DFT results

crystal, space group, system, functional, remark, "direct multiphonon hole capture cross-section at 300 K, charge state -1 [cm²]", "direct multiphonon hole capture cross-section at 150 K, charge state -1 [cm²]", "direct multiphonon hole capture cross-section at 450 K, charge state -1 [cm²]", "Cp (300 K, direct multiphonon capture, defect charge q = -1 before capture) [cm³/s]", "thermal activation energy of σp near 300 K, hole capture by the defect in charge state -1 [eV]"
monoclinic HfO2, "P21/c, #14", "defect pair of a La-on-Hf substitution and a Zr-on-Hf substitution, total spin moment of 1 μB in the 0 charge state and 0 μB in the -1 charge state", HSE06 + one-dimensional multiphonon theory, "the host also self-traps holes; from an extrapolated curve; near or past the s-wave limit, so it only shows fast capture; such values missed their lab check badly, and real capture can be far faster", 5e-14, 8.9e-14, 3.5e-14, 3.3e-07, -0.02